DFT results

AK13 predicts that a substitutional Hf impurity at the vanadium site (site 2 of 2) in Sc3VO6 in R-3 (1 out of 4) has a M_tot per cell of 7 μ_B and a highest spin moment of any atom of 2.437 μ_B. r2SCAN+rVV10 predicts that Mn substituting for Mg in MgMoN2 in P63/mmc (25% Mn) has a M_tot per cell of 5 μ_B and a highest spin moment of any atom of 4.200 μ_B. mBJ predicts that Sb substituting for Mg in BaMgSiS4 in P21/m (1 in 4) has a M_tot per cell of 1 μ_B and a highest spin moment of any atom of 0.371 μ_B. GGA-PBEsol gives Cd substituting for Si in wadsleyite (Mg2SiO4) in Imma (1 in 8) a M_tot per cell of 2 μ_B and a highest spin moment of any atom of 0.387 μ_B. r2SCAN meta-GGA predicts that a substitutional Ti impurity at the Al site (site 1 of 2) in InAl2As3 in Cc (1 out of 12) has a M_tot per cell of 1 μ_B and a highest spin moment of any atom of 0.851 μ_B. GGA-PBEsol predicts that a neutral Te vacancy in SnCr2Te4 in I4_1/amd (28-site supercell) has a M_tot per cell of 26.01 μ_B and a highest spin moment of any atom of 3.435 μ_B. DFT-LDA gives a neutral Sb-on-In antisite (site 4 of 4) in In4Ga3As6Sb in R3m (42-atom cell) (remark: doubtful) a M_tot per cell of 0.227 μ_B and a highest spin moment of any atom of 0.068 μ_B. HSE03 predicts that a neutral Nb-on-Cr antisite in CrNbCN in R3m (28-site supercell) has a M_tot per cell of 11.28 μ_B and a highest spin moment of any atom of 2.360 μ_B. r2SCAN meta-GGA predicts that a substitutional Cl impurity at the Br site (next to 1 Mn) in Rb2MnBr4 in I4/mmm (1 out of 16) has a M_tot per cell of 0.000 μ_B and a highest spin moment of any atom of 4.550 μ_B. WC gives a substitutional In impurity at the Nb site in strontium aluminum niobate in Fm-3m (1 out of 4) (remark: doubtful: the moment doesn't fit the electron count, so bands are partly filled on this k-mesh) a M_tot per cell of 1.304 μ_B and a highest spin moment of any atom of 0.090 μ_B. r2SCAN meta-GGA predicts that In6ReSe7 in R3 (close pair) has a M_tot per cell of 4 μ_B and a highest spin moment of any atom of 1.057 μ_B. r2SCAN meta-GGA predicts that a neutral Na vacancy (site 2 of 2) in NaYO2 in C2/c (32-atom cell) has a M_tot per cell of 1 μ_B and a highest spin moment of any atom of 0.187 μ_B. r2SCAN+D3(BJ)-ATM predicts that a neutral Li vacancy in LiSc2NbN4 in Fmm2 (32-site supercell) (remark: doubtful: the moment doesn't fit the electron count, so bands are partly filled on this k-mesh) has a M_tot per cell of 0.625 μ_B and a highest spin moment of any atom of 0.261 μ_B. optB86b-vdW predicts that Al substituting for Ge in MgLa2GeO6 in R-3 (1 in 4) has a M_tot per cell of 0.991 μ_B and a highest spin moment of any atom of 0.054 μ_B. r2SCAN+rVV10 gives a neutral Fe-on-Ta antisite in TaRuFeAl in F-43m (32-atom cell) (remark: doubtful: the moment doesn't fit the electron count, so bands are partly filled on this k-mesh) a M_tot per cell of 3.222 μ_B and a highest spin moment of any atom of 3.018 μ_B. HSE06 hybrid DFT gives a substitutional As impurity at the Te site in WMo2S5Te in P3m1 (1 out of 7) (remark: doubtful) a M_tot per cell of 0.500 μ_B and a highest spin moment of any atom of 0.043 μ_B.